Simulation summary

According to BEEF-vdW on rescaled rev-vdW-DF2 geometries, subsurface fluorine occupying an interstitial position in Si-terminated Mo3Si(110) (the most weakly bound atom of an adsorbed layer of 4.4 F atoms/nm² (3 per cell), with the others left on the surface, most stable site up to 2.15 Å deep) (remark: the same calculation in rev-vdW-DF2 missed its lab check on pure metals) has an energy relative to F on the surface of 5.18 eV. According to RPBE on rescaled rev-vdW-DF2 geometries, F in a subsurface interstitial site below the mixed Si–Ti terminated (131) face of C54-phase TiSi2 (axes a < b < c, the most weakly bound atom of an adsorbed layer of 5.4 F atoms/nm² (4 per cell), with the others left on the surface, most stable site 2.15 to 4.3 Å deep) (remark: the same calculation in rev-vdW-DF2 missed its lab check on pure metals; metastable, as a structure with a displaced host atom lies lower) has an energy relative to F on the surface of 3.16 eV.